DFT-HSE06 gives Ni2CuAl in I4/mmm (remark: doubtful: it includes the strain energy of another functional's geometry) a ΔE relative to P4/mmm of -5.28 meV atom⁻¹. PET-MAD-S 1.6 (machine-learned potential) predicts that TiGa in Cmcm has a ΔE relative to P4/mmm of 28.64 meV atom⁻¹. DFT-r2SCAN gives ordered SrS0.5Se0.5 in R3m a ΔE relative to P4/mmm of 85.88 meV atom⁻¹. SCAN predicts that TaPt in Cmcm (remark: doubtful: it includes the strain energy of another functional's geometry) has a ΔE relative to P4/mmm of 96.83 meV atom⁻¹. WC predicts that magnesium boronitride in P4/mmm (started as Pmmm) has a ΔE relative to P4/mmm of 0.00 meV atom⁻¹. RPA@r²SCAN predicts that RhNiAl2 in Fm-3m (remark: doubtful: it includes the strain energy of another functional's geometry) has a ΔE relative to P4/mmm of 46.22 meV atom⁻¹. RPA@r²SCAN gives ordered Mg0.5Zn0.5O in R-3m a ΔE relative to P4/mmm of 3.54 meV atom⁻¹.